First-principles data

[RPBE//r2SCAN+rVV10] TMS-capped α-cristobalite SiO₂(101) (2.4 OTMS/nm², 2.4 OH/nm²), etch step (*O)Si(CH3)3 + H2O(g) → (*O)Si(CH3)2(OH) + CH4(g) (H2O replacing CH3), 1.63 nm^2 surface supercell (remark: r2SCAN+rVV10 missed its lab check on barriers): activation barrier (from the adsorbed state) = 2.32 eV, transition-state energy (relative to the separated reactants) = 2.15 eV, reverse barrier (from the adsorbed products) = 3.18 eV
[RPBE//r2SCAN+rVV10] Si(111) with a full layer of F, one on each top Si atom, etch step (*Si)3Si• + HBr(g) → (*Si)3SiBr + H(g) (the dangling bond taking Br from HBr), 1.15 nm^2 surface supercell (remark: r2SCAN+rVV10 missed its lab check on barriers; semilocal DFT tends to lower or remove radicals' barriers): activation barrier (from the adsorbed state) = 0.74 eV, transition-state energy (relative to the separated reactants) = 0.76 eV, reverse barrier (from the adsorbed products) = 0.08 eV, overall barrier (largest rise from any state to a later one, desorption included) = 0.76 eV